Simulation summary

- Sr2Cu2HfSe5 (space group C2/m): DFT (PBEsol) (remark: without LO-TO splitting) top zone-centre optical mode 215 cm^-1
- ordered Cs0.5Rb0.5HTe (space group Pm, monoclinic): WC (remark: doubtful: it includes the strain energy of another functional's geometry) enthalpy of formation -0.49 eV/atom
- NbRh3Ga2 (space group P4/mmm), on the lattice of VRh3Ga2: PET-OMat-S (machine-learned potential) lowest optical phonon frequency at Γ (imaginary shown as negative) 100.8 cm^-1
- Ti4Ta4CrMo (space group P-1), -2.4% biaxial strain in the (001) plane: r2SCAN meta-GGA D(E) averaged from about 0.2 eV below to about 0.2 eV above E_F 1.186 states/eV per atom, strain energy 16.95 meV atom⁻¹, mean in-plane stress (negative in compression) -6.773 GPa